Computed values

anatase TiO2 with 1 Y for Ti and 1 interstitial Li in 16 formula units, lowest arrangement found, stress-free, space group P1
functional: r²SCAN+rVV10
remark: not checked against measurements
mean distance between yttrium and its coordinating neighbours: 2.169 Å
minimum first-shell bond length R_min of Y: 2.127 Å
Y effective coordination number: 5.8
maximum deviation of yttrium from its ideal crystallographic position: 0.02 Å
mean distance between titanium and its coordinating neighbours: 1.947 Å
minimum first-shell bond length R_min of Ti: 1.808 Å